Ru(0001) (clean surface), reaction [C2H5S]* + HfCp(NMe2)3 → NMe2* + [C2H5S]Hf(C5H5)(NMe2)2 (HfCp(NMe2)3 = (cyclopentadienyl)tris(dimethylamido)hafnium) at a full inhibitor layer of ethanethiol (bound by EtSH → C2H5S* + ½ H2; 6.3 per nm²), less one molecule per cell,, cell footprint 1.57 nm², gas pressure set to 10 Pa / transition-state theory on rev-vdW-DF2//r2SCAN+rVV10 (remark: not checked against measurements; from a constrained structure, not a true saddle; the final products' energy is unknown; with estimated vibrations) / log10 of net reaction events per site per second at 150 °C, disregarding competing reactions -53.9 / log10 of net reaction events per site per second at 250 °C, disregarding competing reactions -45.0 / log10 of net reaction events per site per second at 350 °C, disregarding competing reactions -38.8
bare Cu(111), reaction [CH2O3S]H* + RuO4 → [CH2O3S]ORuO2(OH)* at a full inhibitor layer of methanesulfonic acid (bound by MeSO3H → CH3SO3* + ½ H2; 5.4 per nm²), 1.48 nm² cell, gas at 10 Pa / transition-state theory on rev-vdW-DF2//r2SCAN+rVV10 (remark: not checked against measurements; an unconfirmed saddle; the adsorbed precursor is ionized, so this holds only at about one per cell; the reference layer relaxed to a lower form; with estimated vibrations) / log10 of net reaction events per site per second at 150 °C, disregarding competing reactions -10.8 / log10 of net reaction events per site per second at 250 °C, disregarding competing reactions -8.7 / log10 of net reaction events per site per second at 350 °C, disregarding competing reactions -7.3
amorphous SiO2 with 4.1 OH per nm², reaction O-[C4H12NSi]* + MoCp2H2 → O-MoH(C5H5)2* + [C4H12NSi]H (MoCp2H2 = bis(cyclopentadienyl)dihydridomolybdenum) at a full inhibitor layer of bis(dimethylamino)dimethylsilane (bound by SiMe2(NMe2)2 + H* → SiC4H12N* + C2H7N; 2.1 per nm²), less one molecule per cell,, 1.45 nm² cell, gas at 10 Pa / transition-state theory on optB88-vdW//r2SCAN+rVV10 (remark: not checked against measurements; an unconfirmed saddle; one patch of a glass that a learned potential made; the reference layer relaxed to a lower form; the slab has a lower form; with estimated vibrations) / log10 of net reaction events per site per second at 150 °C, disregarding competing reactions -22.5 / log10 of net reaction events per site per second at 250 °C, disregarding competing reactions -18.3 / log10 of net reaction events per site per second at 350 °C, disregarding competing reactions -15.4
Mo(110) (clean surface), reaction [CH3O3S]* + MoO2Cl2 → Cl* + [CH3O3S]MoO2Cl* at a full inhibitor layer of methanesulfonic acid (bound by MeSO3H → CH3SO3* + ½ H2; 5.9 per nm²), cell footprint 1.54 nm², gas pressure set to 10 Pa / transition-state theory on optB88-vdW//r2SCAN+rVV10 (remark: not checked against measurements; a product has no bond to the surface, and might desorb; the product can fall back, so it assumes a further step that takes 1 s; the top may be a constrained point on the way into the layer; with estimated vibrations) / log10 of net reaction events per site per second at 250 °C, disregarding competing reactions -11.9 / log10 of net reaction events per site per second at 400 °C, disregarding competing reactions -11.6 / log10 of net reaction events per site per second at 550 °C, disregarding competing reactions -12.1
Cu native-oxide surrogate, Cu₂O(100) with 5.6 bridging OH per square nanometer, reaction Ru(tmm)(CO)3 → Ru(tmm)(CO)2* + CO (Ru(tmm)(CO)3 = tricarbonyl(trimethylenemethane)ruthenium) at a full inhibitor layer of (dimethylamino)trimethylsilane (bound by SiMe3(NMe2) + H* → SiC3H9* + C2H7N; 2.8 per nm²), less one molecule per cell,, cell footprint 1.43 nm², gas pressure set to 10 Pa / transition-state theory on rev-vdW-DF2//r2SCAN+rVV10 (remark: not checked against measurements; with estimated vibrations) / log10 of net reaction events per site per second at 150 °C, disregarding competing reactions -19.6 / log10 of net reaction events per site per second at 250 °C, disregarding competing reactions -16.2 / log10 of net reaction events per site per second at 350 °C, disregarding competing reactions -13.9
amorphous Al2O3 with 7.2 OH per nm², reaction O-H* + MoO2Cl2 → O-MoO2Cl* + HCl at a full inhibitor layer of 2,2,6,6-tetramethyl-3,5-heptanedione (enol) (bound by Hthd + OH* → C11H19O2* + H2O; 1.8 per nm²), less one molecule per cell,, 1.11 nm² cell, gas at 10 Pa / transition-state theory on optB88-vdW//r2SCAN+rVV10 (remark: not checked against measurements; one patch of a glass that a learned potential made; the slab has a lower form; with estimated vibrations) / log10 of net reaction events per site per second at 250 °C, disregarding competing reactions 4.2 / log10 of net reaction events per site per second at 400 °C, disregarding competing reactions 4.2 / log10 of net reaction events per site per second at 550 °C, disregarding competing reactions 4.1
(0001) surface of β-Si₃N₄ with 6.0 OH and 6.0 NH groups per square nanometre, reaction O-H* + HfCl4 → O-HfCl3* + HCl at a full inhibitor layer of bis(dimethylamino)dimethylsilane (bound by SiMe2(NMe2)2 + H* → SiC4H12N* + C2H7N; 2.0 per nm²), less one molecule per cell,, cell footprint 1.50 nm², gas pressure set to 10 Pa / transition-state theory on optB88-vdW//r2SCAN+rVV10 (remark: not checked against measurements; from a constrained structure, not a true saddle; the slab has a lower form; with estimated vibrations) / log10 of net reaction events per site per second at 150 °C, disregarding competing reactions -4.1 / log10 of net reaction events per site per second at 250 °C, disregarding competing reactions -0.9 / log10 of net reaction events per site per second at 350 °C, disregarding competing reactions 1.1
W(110) (clean surface), reaction [C5H7O2]* + HfCp(OMe)3 → OMe* + [C5H7O2]Hf(C5H5)(OMe)2* (HfCp(OMe)3 = (cyclopentadienyl)trimethoxohafnium) at a full inhibitor layer of acetylacetone (enol) (bound by Hacac → C5H7O2* + ½ H2; 2.7 per nm²), cell footprint 1.48 nm², gas pressure set to 10 Pa / transition-state theory on rev-vdW-DF2//r2SCAN+rVV10 (remark: not checked against measurements; the product can fall back, so it assumes a further step that takes 1 s; with estimated vibrations) / log10 of net reaction events per site per second at 150 °C, disregarding competing reactions -30.0 / log10 of net reaction events per site per second at 250 °C, disregarding competing reactions -27.9 / log10 of net reaction events per site per second at 350 °C, disregarding competing reactions -26.5
amorphous HfO₂ surface with an OH density of 6.7 nm⁻², reaction GeH4 → GeH3* + H* (with the H going to the surface's O), cell footprint 1.19 nm², gas pressure set to 10 Pa / transition-state theory on r2SCAN+rVV10 (remark: this method missed its lab check on sticking probabilities; a by-product's leaving isn't counted; one patch of a glass that a learned potential made; other bonds change too; the product can fall back, so it assumes a further step that takes 1 s; with estimated vibrations) / log10 of net reaction events per site per second at 150 °C, disregarding competing reactions -18.2 / log10 of net reaction events per site per second at 250 °C, disregarding competing reactions -17.3 / log10 of net reaction events per site per second at 350 °C, disregarding competing reactions -16.7 / log10 of net reaction events per site per second at 450 °C, disregarding competing reactions -16.2
bare TiN(100), reaction BuCHCH2 → C6H11* + H* (by C-H scission, with the H going to the surface's N; BuCHCH2 = 1-hexene), 1.16 nm² cell, gas at 10 Pa / transition-state theory on r2SCAN+rVV10 (remark: this method missed its lab check on sticking probabilities; crowded by its periodic images; the product can fall back, so it assumes a further step that takes 1 s; with estimated vibrations) / log10 of net reaction events per site per second at 150 °C, disregarding competing reactions -13.8 / log10 of net reaction events per site per second at 250 °C, disregarding competing reactions -13.9 / log10 of net reaction events per site per second at 350 °C, disregarding competing reactions -13.8 / log10 of net reaction events per site per second at 450 °C, disregarding competing reactions -13.8
amorphous TiO2 with 4.1 OH per nm², reaction O-[C5H13O2Si]* + MoO2Cl2 → O-MoOCl2(O[C5H13O2Si])* at a full inhibitor layer of trimethoxy(propyl)silane (bound by Si(nPr)(OMe)3 + H* → SiC5H13O2* + CH4O; 2.0 per nm²), 1.46 nm² cell, gas at 10 Pa / transition-state theory on optB88-vdW//r2SCAN+rVV10 (remark: not checked against measurements; an unconfirmed saddle; one patch of a glass that a learned potential made; the product can fall back, so it assumes a further step that takes 1 s; with estimated vibrations) / log10 of net reaction events per site per second at 250 °C, disregarding competing reactions -8.3 / log10 of net reaction events per site per second at 400 °C, disregarding competing reactions -9.4 / log10 of net reaction events per site per second at 550 °C, disregarding competing reactions -10.2